## SiHCl₃ on Si-terminated tetragonal MoSi₂(112) with 14.5 preadsorbed F atoms per nm², surface cell area 1.24 nm²
rev-vdW-DF2 results
remark: the surface itself rearranges; the layer has a lower arrangement that the search missed; may include a further rebuilding of the surface
maximum Cl-Si bond length within the adsorbate: 2.07 Å
Si–H bond distance in the adsorbate: 1.48 Å